Task: estimate the learned potential, on a structure that it relaxed and DFT didn't result for the (0001) face of Ag5GaO2 (No. 164).
Answer: adsorption energy of H by a learned potential, which relaxed the structure 0.15 eV

Task: estimate the HSE06 result for orthorhombic Cu2GeSe3 (No. 44).
Answer: computed least direct gap 0.11 eV
Experiment gives it a band gap of 0.78 eV (direct).

Task: estimate the r²SCANh result for PdGaO2 (No. 166).
Answer: computed band gap 0.00 eV

Q: What does an optimally tuned hybrid with spin-orbit coupling give for CuC4N3 (Ima2)?
A: The computed band gap is 4.88 eV.

Q: What does the Bethe-Salpeter equation (on r²SCAN's bands, from G0W0's gap) give for CsNaBe2Cl6 (P1) (gap: G0W0)?
A: The computed photon energy of the first bright exciton (counted from G0W0's gap) is 8.08 eV.

Q: What does isotropic Eliashberg theory in PBEsol give for BaAg2Tl (No. 51)?
A: The superconducting temperature by isotropic Eliashberg theory is 0.6 K.

Task: estimate the r2SCAN result for NaLi2Sn2 (No. 127).
Answer: density 3.95 g/cm³, energy above competing phases 50 meV/atom, cohesive energy 2.45 eV/atom and states at Fermi level 0.25 per eV per atom

Q: What does r2SCAN give for HfSnO4 (No. 18)?
A: The mean electron mass is 0.41 electron masses.